Calculated properties

Formula & Space group & Method & Remark & Energy of mixing ΔE$_{mix}$ (reference states: NaI and NaH, both in space group Fm$\bar{3}$m) [meV per atom] \\
\hline
Na4HI3 & Pm-3m & MS2 & doubtful: the cell and its end members may not have kept one structure & 118.4 \\